Compound	Symmetry	System	Theory	Remark	Result
cubic NbC (niobium carbide)	Fm-3m	migration of the Ti interstitial	optB86b-vdW on r²SCAN geometries	not checked against measurements	activation energy for migration in three dimensions 0.69 eV; dissolution energy of Ti at the rate-limiting saddle point (reference: bulk titanium) 8.08 eV
diffusion of the pair of substitutional W and a vacancy on Al sites along the Σ5 (310)[001] symmetric tilt grain boundary in L12 Al3Sc	-	-	PBEsol	not checked against measurements	diffusion barrier along [001] 2.86 eV; diffusion barrier along [1-30] 4.14 eV; excess migration barrier over bulk for the easiest direction 0.63 eV; migration barrier in the easiest direction minus the bulk's, plus the segregation energy -1.83 eV